First-principles data

| Crystal | System | Functional | Remark | Vacancy formation energy (relative to O2 at 0 K, uncorrected) [eV] |
|---|---|---|---|---|
| orthorhombic (Pca2_1) ZrO2(111) ferroelectric capacitor with Ru(0001) electrodes at zero bias | 6 cation planes thick, hcp Ru strained to fit the film, abrupt single-domain model, polarization counted from cubic fluorite, polarized from bottom to top, with one O vacancy just above cation plane 5 from the bottom (by its place in the cubic fluorite), on a site that is fourfold in the bulk, one per 46 Å², neutral cell | LDA on r²SCAN+rVV10 geometries | not checked against measurements | 5.98 |
| Pt(111)/Pca2_1-Hf0.5Zr0.5O2(111)/Pt(111) junction in short circuit | 6 cation planes thick, ordered alloy, fcc Pt strained to fit the film, abrupt single-domain model, polarization counted from cubic fluorite, polarized from bottom to top, with one O vacancy just under cation plane 2 from the bottom (by its place in the cubic fluorite), on a site that is fourfold in the bulk, one per 45 Å², neutral cell | PBEsol on r²SCAN+rVV10 geometries | not checked against measurements; an electrode reconstructed; includes a local reversal of the film's polarization | 3.52 |